Simulation summary

Calculations on Cu in an interstitial position in SnZrO3 in R-3, no. 148 with the study of a defect (r²SCAN+rVV10, against HSE06's band edges) yield a defect formation enthalpy at mid-gap E_F under the growth conditions most favourable to the defect of 1.49 eV and a midgap interstitial formation energy E_form relative to the elemental phase of 1.46 eV.

With hybrid DFT (HSE06), we obtain for Ti7HfBa8O24 in I4/mmm, no. 139 a calculated energy gap of 3.3 eV.

Calculations on MgAlSiN3 in Cc with DFT (r2SCAN) yield a ρ of 3.20 g/cc, an energy above the convex hull of competing phases of 55 meV per atom and a cohesion energy of 5.46 eV atom⁻¹.

With DFT (r2SCAN), we obtain for TiLu2O5 in Cmcm, no. 63 a mean atomic volume of 14 A^3/atom.